Compound & Symmetry & Theory & Result \\
\hline
lanthanum formate & R3m & DFT-r2SCAN & mean on-site force constant Φii of La 189 N/m; mean on-site force constant Φii of H 222 N/m; mean on-site force constant Φii of C 925 N/m; mean on-site force constant Φii of O 413 N/m \\
CeRbSe₂ & R-3m & r2SCAN+rVV10 & mean on-site force constant Φii of Rb 34 N/m; mean on-site force constant Φii of Ce 115 N/m; mean on-site force constant Φii of Se 73 N/m \\